Simulation summary

We ran HSE06 hybrid DFT on CdZn2In2O6 (R3m) (+1.5% biaxial strain in the (11-20) plane) (remark: without LO-TO splitting) and found that its maximum zone-center phonon frequency (no LO-TO splitting) is 684 cm-1.
When BaAgZn2Ga (Imm2) is calculated with DFT (PBEsol) (remark: without LO-TO splitting), the maximum zone-center phonon frequency (no LO-TO splitting) is 177 cm-1.
We ran PET-OMat-S (machine-learned potential) on Ti2Sn (I4/mmm) (lattice parameters set to Hf2Sn values) (remark: without LO-TO splitting) and found that its maximum zone-center phonon frequency (no LO-TO splitting) is 188 cm-1.
We ran DFT (PBEsol) on CdLuAsS (R3m) (remark: without LO-TO splitting) and found that its maximum zone-center phonon frequency (no LO-TO splitting) is 284 cm-1.
When Li2TlCl3 (Immm) is calculated with BEEF-vdW (remark: doubtful: the result may have an error that comes from the set-up or the analysis; without LO-TO splitting), the maximum zone-center phonon frequency (no LO-TO splitting) is 480 cm-1.
When PdPt3S4 (C2/m) is calculated with DFT (PBEsol) (remark: without LO-TO splitting), the maximum zone-center phonon frequency (no LO-TO splitting) is 376 cm-1.
We ran PET-OMat-S (machine-learned potential) on ordered Mo0.75W0.25 (Fm-3m) (remark: without LO-TO splitting) and found that its maximum zone-center phonon frequency (no LO-TO splitting) is 223 cm-1.
When Ga3BN2P2 (P-4m2) is calculated with r2SCAN meta-GGA (remark: without LO-TO splitting), the maximum zone-center phonon frequency (no LO-TO splitting) is 719 cm-1.